Formula & Symmetry & System & Theory & Remark & Result & expt. \\
\hline
monoclinic Ga$_{2}$O$_{3}$ & - & substitutional Li on the Ga site, 4-fold O-coordinated Ga site, mean distance 1.84 Å, total magnetic moment 1 μB for q = -1 and 0 μB for q = -2, metastable configuration for q = -2 & HSE06 & - & double acceptor level (1−/2−) above E$_{v}$ 1.79 eV; double acceptor level (1−/2−) below E$_{c}$ 2.42 eV & - \\
wurtzite BeO & - & substitutional vanadium on the Be site & DD-RSH-CAM & less sure for a partly filled d or f shell; a charge may not be stable; the host's gap may be too wide; this method missed its lab check & double acceptor level (1−/2−) above E$_{v}$ 10.56 eV; double acceptor level (1−/2−) below E$_{c}$ 1.11 eV; triple acceptor level (2−/3−) above E$_{v}$ 10.76 eV; triple acceptor level (2−/3−) below E$_{c}$ 0.91 eV; transition level (3−/4−) above E$_{v}$ 11.64 eV; transition level (3−/4−) below E$_{c}$ 0.03 eV & - \\
rhombohedral MoS$_{2}$ & - & substitutional Ni on the Mo site & DD-RSH-CAM & less sure for a partly filled d or f shell; this method missed its lab check & acceptor level (0/1−) above E$_{v}$ 0.21 eV; acceptor level (0/1−) below E$_{c}$ 1.17 eV; double acceptor level (1−/2−) above E$_{v}$ 0.97 eV; double acceptor level (1−/2−) below E$_{c}$ 0.41 eV & - \\
free-standing 2H-phase WSe$_{2}$ monolayer with one Se atom replaced by OH & - & - & r²SCAN+rVV10 with spin–orbit coupling & such values missed their lab check & donor level (1+/0) above E$_{v}$ 0.92 eV; donor level (1+/0) below E$_{c}$ 0.49 eV; (+1/0) charge transition level relative to the vacuum level -4.17 eV; acceptor level (0/1−) above E$_{v}$ 1.47 eV; acceptor level (0/1−) below E$_{c}$ -0.06 eV; (0/-1) charge transition level relative to the vacuum level -3.62 eV & - \\
AlN & - & interstitial Ti atom & r²SCAN with HSE06 band edges & a lower state may be missing; less sure for a partly filled d or f shell; the host's gap may be too narrow & double donor level (2+/1+) above E$_{v}$ 3.74 eV; double donor level (2+/1+) below E$_{c}$ 1.86 eV; donor level (1+/0) above E$_{v}$ 4.90 eV; donor level (1+/0) below E$_{c}$ 0.69 eV & - \\
single N-for-O substitution in amorphous-phase InGaZnO$_{4}$ & - & oxygen site, original nearest neighbors: Ga 1.82 Å, Zn 2.01 Å, In 2.11 Å & r2SCAN & a learned potential made the glass; not checked against measurements, and a related check on crystals missed; one site in one model & transition level (1+/1−) above E$_{v}$ 0.47 eV & - \\
4H-SiC & - & substitutional Hf on the C site, site 2b, first coordination shell 4 × Si, average site–Si distance 1.88 Å & DD-RSH-CAM & spin-orbit coupling matters here, and is left out; less sure for a partly filled d or f shell & triple donor level (3+/2+) above E$_{v}$ 0.33 eV; triple donor level (3+/2+) below E$_{c}$ 3.01 eV; double donor level (2+/1+) above E$_{v}$ 2.03 eV; double donor level (2+/1+) below E$_{c}$ 1.31 eV; donor level (1+/0) above E$_{v}$ 2.41 eV; donor level (1+/0) below E$_{c}$ 0.93 eV & - \\
an adatom of Bi on free-standing monolayer 2H-MoTe2 & - & - & HSE06 & such values missed their lab check & donor level (1+/0) above E$_{v}$ 0.37 eV; donor level (1+/0) below E$_{c}$ 1.20 eV; (+1/0) charge transition level relative to the vacuum level -4.84 eV & - \\
ferroelectric orthorhombic HfO$_{2}$ & - & complex formed by substitutional C on the O site and an interstitial H atom, lowest formation energy configuration for each q & r2SCAN & not checked against measurements & transition level (1−/3−) above E$_{v}$ 4.12 eV; pressure coefficient of the energy separation from the VBM up to the (-1/-3) level 15 meV/GPa; pressure coefficient of the (-1/-3) transition level relative to the conduction band, as depth below the CBM -4 meV/GPa & - \\
ferroelectric LiTaO3 & R3c & interstitial Cl & G₀W₀@r²SCAN + r²SCAN relaxation energies & a lower state may be missing; the host's gap is unsure; the guest may have taken a host atom's site; not converged with the cell's size; not checked against measurements & transition level (1+/1−) above E$_{v}$ 2.81 eV & - \\
tetragonal BaTiO3 & P4mm & Zn on Ba's site & HSE06 & the perfect host is probably unstable at 0 K; the carriers may be the host's own; a charge may not be stable; the host's gap is unsure & triple donor level (3+/2+) above E$_{v}$ 0.58 eV; triple donor level (3+/2+) below E$_{c}$ 2.79 eV; transition level (2+/0) above E$_{v}$ 0.59 eV; transition level (2+/0) below E$_{c}$ 2.77 eV & - \\
2H-MoSe$_{2}$ & - & interstitial Si atom & r²SCAN+rVV10 with HSE06 band edges & a lower state may be missing & transition level (2+/0) above E$_{v}$ 0.66 eV; transition level (2+/0) below E$_{c}$ 0.74 eV; transition level (0/2−) above E$_{v}$ 1.07 eV; transition level (0/2−) below E$_{c}$ 0.32 eV & - \\
rhombohedral NbLiO$_{3}$ & R3c & substitutional Ru on the Li site & r²SCAN with HSE06 band edges & a charge may not be stable; less sure for a partly filled d or f shell; the host's gap is unsure & transition level (1+/1−) above E$_{v}$ 4.47 eV; transition level (1+/1−) below E$_{c}$ 0.56 eV & - \\
hexagonal La$_{2}$O$_{3}$ & P$\bar{3}$m1 & interstitial C atom & HSE06 & r2SCAN misplaces the host's 4f levels; a lower state may be missing; a charge may not be stable; the host's gap may be too narrow; this method missed its lab check & acceptor level (0/1−) above E$_{v}$ 3.64 eV; acceptor level (0/1−) below E$_{c}$ 1.63 eV; double acceptor level (1−/2−) above E$_{v}$ 3.80 eV; double acceptor level (1−/2−) below E$_{c}$ 1.47 eV & - \\
Si & - & interstitial Ti atom, μ$_{tot}$(q = +2) = 2 μB, μ$_{tot}$(q = +1) = 3 μB & HISS & this level is far from its measurements; this method missed its lab check & double donor level (2+/1+) above E$_{v}$ 0.33 eV; double donor level (2+/1+) below E$_{c}$ 1.09 eV & Si (Fd-3m): defect level above the valence band 0.26 eV (for Ti, double donor (+/++), tetrahedral interstitial Ti), defect level above the valence band 0.28 eV (for Ti, double donor, interstitial, activation energy) \\
GaN & - & substitutional Pd on the Ga site, μ$_{tot}$(q = 0) = 3 μB, μ$_{tot}$(q = -1) = 2 μB & r2SCAN & this method missed its lab check & acceptor level (0/1−) above E$_{v}$ 1.66 eV; acceptor level (0/1−) below E$_{c}$ 0.70 eV & - \\